Task: estimate the LAK ΔSCF on r2SCAN geometries result for an In atom (with a share of the trapped electrons; neighbours O at 2.17, 2.22 and 2.23 Å; nearest metal Zn at 2.58 Å; 1.42 Å from the defect) at an O vacancy holding one H (charge -1; as H on metal; the missing O was bonded to 1 In and 3 Zn; nearest metals In at 1.4 Å, Zn at 2.2 Å, Zn at 2.4 Å, Zn at 3.0 Å and In at 3.2 Å) in glassy InGaZnO4 (remark: not checked against measurements; a learned potential made the glass; metals trap two of the electrons, and in HSE06 such forms are almost never as stable as charge +1; includes a lasting rearrangement of the glass; without the cell's charged background, about 0.2 eV higher per unit of positive charge).
Answer: In 3d core-level binding energy shift relative to the In average in the defect-free film -0.32 eV

Task: estimate the rev-vdW-DF2 result for the band of the O-H stretch of hydrogen-bonded OH bonded to Si (the 3rd highest in wavenumber of 3 such; one mode per cell) at the reacting site after the step O-H* + SiMe3(NMe2) → O-SiMe2(NMe2)* + CH4 on amorphous SiO2 with 4.1 OH/nm² (1.5 nm² supercell) (remark: such values missed their lab check in r2SCAN+rVV10; one small patch, and a learned potential made the glass; the product may have lower forms).
Answer: harm. freq. 2176 cm^-1